First-principles data

crystal  symmetry  case  theory  result
AsMnOSc  P4/nmm  neutral oxygen monovacancy, 32-atom host supercell  GGA-PBEsol  electronic density of states near the Fermi level (within about 0.4 eV) 0.391 states/eV per atom; spin polarization near E_F -9.26 %; largest on-site spin moment 2.392 μB
CHfSZr  P6₃mc  -  DFT-LDA  electronic density of states near the Fermi level (within about 0.4 eV) 0.222 states/eV per atom